Calculated properties

DFT-r2SCAN gives Ba3In2Ga2 (C2/m) a ħω_p of 2.39 eV, an RMS Fermi velocity of 3.76 ×10⁵ m/s, a ρ·λ of 35.2 ×10⁻¹⁶ Ω m², a plasma frequency along the direction where it is lowest of 1.12 eV, a largest principal plasma frequency of 3.64 eV and a ρ0λ along the best axis of 16.1 ×10⁻¹⁶ Ω m².